Calculated properties

Calculations on the reaction [C7H5O2]* + HfCl4 → Cl* + [C7H5O2]HfCl3 at a full inhibitor layer of benzoic acid (bound by PhCOOH + NH2* → C7H5O2* + NH3; 4.3 per nm²) on amorphous Si3N4 surface with 4.3 NH2 nm⁻² and 4.3 NH nm⁻² (A = 1.16 nm² per cell) with rev-vdW-DF2//r2SCAN+rVV10 (remark: not checked against measurements; a higher saddle may lie on the way; its edge-sharing tetrahedra may be unusually reactive; one patch of a glass that a learned potential made; the slab has a lower form) yield a transition-state energy relative to the separated reactants of 2.55 eV and an activation barrier from the adsorbed state of 2.88 eV. With ωB97X-D3(BJ), we obtain for the gas-phase reaction HfCpCl3 + Si(OCH3)(OSiH3)3 → Hf(CH3O)CpCl2 + SiCl(OSiH3)3 (second reactant: a molecular model of a methoxy group; surface modeled: silica) a newly formed Hf–O bond distance in product 1 of 1.90 Å, a Hf–O Mayer bond order in the first product (new bond) of 1.13, a Hirshfeld charge of Hf in the first product of 0.61 e, a length of the newly formed Si–Cl bond in the second product of 2.06 Å, a Mayer bond order of the new Si-Cl bond in the second product of 1.12 and a net charge on the second product's reaction-site silicon from Hirshfeld population analysis of 0.57 e. With r²SCAN, we obtain for substitutional iridium on an titanium site in a-TiSi (avg. over sites) (remark: not checked against measurements; a learned potential made the glass) a formation energy of the substitutional atom, bulk Ir and Ti references of -0.02 eV. With ωB97M-V//ωB97X-D3(BJ), we obtain for the gas-phase reaction WF2Cl⁻ → WF2 + Cl⁻ (remark: not checked against measurements; a ground state's spin is unsure) a 0 K dissociation energy of 1.58 eV. With HSE06-D3(BJ)//r2SCAN+rVV10 with a CCSD(T) cluster correction, we obtain for the etch step (*O)2Si(OH)2 + H2O(g) → (*O)Si(OH)3 + *OH (H2O breaking the Si-O back bond; once the site has reacted with 1 H2O) on a-SiO2 with 4.1 surface OH sites per nm² (initial d(Si-O) = 1.62, 1.63, 1.63, 1.64 Å at the reacting Si, 1.63 Å bond broken, cell area 1.45 nm²) (remark: r2SCAN+rVV10 missed its lab check on barriers; a higher saddle may lie on the way; one patch of a glass that a learned potential made; one site of one small amorphous model; the surface is metastable, as it has a lower form) an activation energy from the adsorbed state of 1.94 eV, a transition-state energy relative to the separated reactants of 1.23 eV and an energy barrier for the reverse reaction of 1.61 eV. With PBEsol ΔSCF on HSE06 geometries, we obtain for a Si atom (bonded to 1 H at 1.48 Å, 1 O at 1.66 Å and 2 Si at 2.31 to 2.33 Å; 0.6 Å into the Si from the Si/SiO2 interface at the channel's upper face) in a stack of ZrO2/SiO2 on Si(001) (remark: atoms' shifts narrowly missed their lab check; one small model of the interface; the frozen core made Si's shifts 12% too large in test molecules) a Si 2p chemical shift from the average binding energy in the bulk-like region of the elemental Si of 0.85 eV, an initial-state (IS) term of the Si 2p core-level shift (CLS) with the mean line inside the Si taken as zero of 0.24 eV and a final-state screening component of the Si 2p XPS shift from the mean line in the bulk-like region of the Si of 0.61 eV. With PBEsol ΔSCF on r2SCAN+rVV10 geometries, we obtain for a surface Al atom (bonded to 3 N, and to Cl of the adsorbate; level with the adsorbate-free surface's top heavy atom) beside reacted AlMe2Cl (split into CH3AlCl (on Al and N) and CH3 (on Al)) on bare AlN(10-10) (coverage 1.08 per nm²) (remark: its lab check passed, but had no case like this; its calibration, in a metal, may not carry over; other products may be lower) an Al 2p3/2 BE (vs. E_vac of the adsorbate-free surface, one-point calibration to experiment) of 78.10 eV. Calculations on body-centered cubic metallic lithium (crystal structure from r2SCAN) with PBEsol + Boltzmann transport with a constant mean free path (remark: the same calculation in r2SCAN missed its lab check) yield an ordinary RH at 295 K (low-field limit, negative if electron-like) of -1.31 ×10⁻¹⁰ m³/C.